DFT results

With rSCAN, we obtain for Hf2ZrNbO8 [Pmm2] (remark: doubtful: it includes the strain energy of another functional's geometry) a ΔE_f of -3.54 eV/atom. Calculations on Cr2HfZrN4 [P2/m] with r2SCAN meta-GGA yield a total magnetic moment per atom of 0.51 Bohr magnetons per atom.